The neutral Li(i) defect in rhombohedral Li2PbF6 [#146] (36-atom supercell, elemental reference states) was studied in DFT-PBEsol, where its formation energy equals -3.7 eV.
Within MACE-MPA-0 (machine-learned potential), monoclinic CaPbSn2TeS3 [#12] is found to have a volume of 28 Å³/atom.
monoclinic VH4O2Cl2 [#12] was studied in PBEsol+DMFT (remark: not the ground state), where its largest lasting moment of a d shell in the paramagnet equals 2.958 μB and its largest instantaneous moment of a d shell equals 3.032 μB.
Within N12, the Y(Hf) defect in orthorhombic HfNiP [#62] (1-in-8 replacement) is found to have a density of states within about 0.4 eV of the Fermi level of 0.486 states/eV per atom.